A (0001)-oriented surface of hexagonal CoNi4Y in No. 187 (slab: large) was studied in DFT (r2SCAN), where its adsorption energy of H by r2SCAN equals -1.14 eV, its adsorption energy of O by r2SCAN equals -1.50 eV and its adsorption energy of H less that of O by r2SCAN equals 0.36 eV.

Within r2SCAN+D4, from the Fermi surface, orthorhombic MoTaTe4 in No. 31 is found to have a mean plasma frequency of 2.25 eV.

Within r2SCAN+rVV10, tetragonal CdN2Si in No. 122 is found to have a bulk modulus of 196 GPa.

tetragonal Ag2Li3 in No. 123 was studied in DFT (r2SCAN), where its volume equals 16.4 Å³/atom.

Within DFT (r2SCAN), a (101)-oriented surface of orthorhombic GeNiTi in No. 62 (without spin polarization) is found to have a surface energy of 2.06 J/m2.

Within r2SCAN+rVV10, the (20-1) surface of PdSnSe2 in C2/m is found to have a work function of 4.47 eV.

Within DFT (r2SCAN), the (011) surface of Pt3Ge2 in Pnma is found to have a surface energy of 1.25 J/m2.

A (0001)-oriented surface of rhombohedral NSc2 in No. 166 was studied in RPBE, where its adsorption energy of O by RPBE equals -3.299 eV.

Within r2SCANh, the neutral O vacancy in natisite-type Li2O5SiV is found to have a change of the net moment by a vacancy of 2 μB.

A neutral O vacancy in Ag2SiO3 in P212121 (O-rich) was studied in DFT (r2SCAN), where its formation energy equals 3.59 eV.

orthorhombic GaSb2Sm in No. 20 was studied in r2SCAN+rVV10, where its density equals 7.46 g/cm³, its energy above competing phases equals 55 meV/atom and its states at Fermi level equals 0.20 per eV per atom. As measured, it has a density of 7.467 g/cm³ (orthorhombic, single crystal, calculated from lattice parameters, X-ray).

triclinic Pt7ReS8Sn8 in No. 1 was studied in r2SCANh, where its largest atomic moment equals 1.47 μB and its magnetisation equals 0.00 T.

A (111)-oriented surface of rock-salt InSe was studied in DFT (r2SCAN), where its adsorption energy of whole H2O in r2SCAN equals -0.40 eV.

Within DFT (r2SCAN), a (10-11)-oriented surface of hexagonal CSbSc2 in No. 194 is found to have a surface energy of 1.19 J/m2.

tetragonal AuCd8Sb32Sn16Zn7 in No. 81 was studied in r2SCAN+rVV10, where its volume equals 32.7 Å³/atom.

Within r2SCANh, triclinic Bi6La17LuO36 in No. 1 is found to have a calculated band gap with spin-orbit coupling of 3.43 eV, a density of 6.77 g/cm³ and an energy above competing phases of 72 meV/atom.